DFT results

Formula, Space group, System, Method, Remark, Result
LiNa2S3, Amm2, -, DFT (PBEsol), -, atomic volume 20.2 Å³/atom
Ni3Ga4, C2/m, "(001) surface, 13.7 Å film", DFT (PBE), -, workfunction 4.24 eV
Sn2PbSSe2, P-3m1, "(10-10) surface, 14.5 Å thick", HSE06 hybrid DFT, -, theoretical electronic band gap 0.55 eV
chalcopyrite magnesium germanium diarsenide, -, -, DFT-LDA, doubtful: it includes the strain energy of another functional's geometry, E_f -0.24 eV atom⁻¹